We ran r²SCAN on the Σ13 (320)[001] symmetric tilt grain boundary in rock-salt MgO (remark: not checked against measurements) and found that its W$_{sep}$ (to plain, relaxed crystal faces) is 2.37 J m-2 and its work of separation of the perfect crystal along the grain boundary planes is 4.17 J m-2.
We ran r²SCAN on the (323) twin boundary in β-Sn (remark: not checked against measurements; r2SCAN puts another bulk phase lower; a lower structure may exist; may depend on the cell's size; the boundary is a wide layer) and found that its W$_{sep}$ (to plain, relaxed crystal faces) is 0.76 J m-2.
When the Σ51 (117)[1-10] symmetric tilt grain boundary in diamond-cubic Si is calculated with r²SCAN (remark: not checked against measurements; may depend on the cell's size), the W$_{sep}$ (to plain, relaxed crystal faces) is 2.80 J m-2.
When the Σ5 (310)[001] symmetric tilt grain boundary in rock-salt TaC is calculated with r²SCAN (remark: not checked against measurements), the W$_{sep}$ (to plain, relaxed crystal faces) is 2.41 J m-2 and the work of separation of the perfect crystal along the grain boundary planes is 4.47 J m-2.